trigonal LaThC (space group P3m1) was studied in r²SCAN+rVV10, where its density equals 8.21 g/cm^3, its cohesive energy Ec equals 6.33 eV per atom and its Fermi-level density of states equals 0.683 per eV per atom. hexagonal PI3 (space group P63) was studied in r²SCAN+rVV10, where its calculated band gap equals 2.2 eV. Within r²SCAN+rVV10, orthorhombic Sc2Te2S (space group Pbcn) is found to have a formation energy of -1.6 eV per atom. Within DFT-r2SCAN, tetragonal Lu2MoO5 (space group P42/m) is found to have a calculated direct band gap of 0.63 eV. Al2Mo2O7 (space group P-1) was studied in DFT-r2SCAN, where its magnetic moment equals 0.0 Bohr magnetons per atom. Experiment gives CaB2O4 (Pccn) a density of 2.89 g/cm³ (calciborite, calculated from X-ray cell). Within DFT-r2SCAN, calciborite (CaB2O4) is found to have a density of 2.89 g/cm^3, an E_compound − E_competing phases of -11 meV per atom and a cohesive energy Ec of 6.59 eV per atom. Within DFT-HSE06, rhombohedral Ba3Sb2O8 (space group R-3m) is found to have a calculated band gap of 4.7 eV. rhombohedral TiCr3B8 (space group R3m) was studied in DFT-r2SCAN, where its G equals 232 GPa and its Young modulus equals 531 GPa. Within DFT-r2SCAN, MnFeB (space group C2/c) is found to have a density of 7.16 g/cm^3, an E_compound − E_competing phases of 90 meV per atom, a cohesive energy Ec of 4.92 eV per atom and a Fermi-level density of states of 0.37 per eV per atom. Within DFT-r2SCAN, orthorhombic ZrTiCr2As2 (space group Pmc21) is found to have a G of 82 GPa and a Young modulus of 202 GPa. orthorhombic CuMgAlTe3 (space group P2221) was studied in r²SCAN+rVV10, where its formation energy equals -0.6 eV per atom. Within r²SCAN+rVV10, NiMo3Te3 (space group P21/m) is found to have a maximum local moment m_max of 0.70 Bohr magnetons, a magnetization of 0.00 T and an abs(P(EF)) of 0.00 %. Within r²SCAN+U, NaCa6Ni3O12 (space group C2) is found to have a density of 4.17 g/cm^3. HfF4 (space group P21/c) was studied in r²SCAN+rVV10, where its calculated band gap equals 7.1 eV. Within DFT-r2SCAN, orthorhombic Mg3B2N4 (space group Pnna) is found to have a magnetic moment of 0.0 Bohr magnetons per atom. When Bi2O3 (α, monoclinic, P21/c) is measured, the band gap is 2.85 eV. Within DD-r²SCANH with spin-orbit coupling, trigonal Bi2O3 (space group P3221) is found to have a calculated band gap of 4.4 eV.